First-principles data

polar orthorhombic HfO2 (No. 29), F_{O}-F_{O} pair, charge +1, spin 1/2, on the O site with 3 Hf at a mean 2.10 Å and the O site with 3 Hf at a mean 2.10 Å, about C1 symmetry, nucleus: Hf with 7 O at 2.04 to 2.27 Å, 5.8 Å from the atom with the most spin
functional: r2SCAN on HSE06 geometries
remark: hardly checked against measurements for such a metal; this charge is never the stable one; the electron may be partly the host's own; the orbital term is left out, and may be large; the isotropic part lacks core polarization
isotropic ¹⁷⁷Hf hyperfine coupling a: 13.6 MHz
axial ¹⁷⁷Hf hyperfine coupling b (A∥ = a + 2b): 0.38 MHz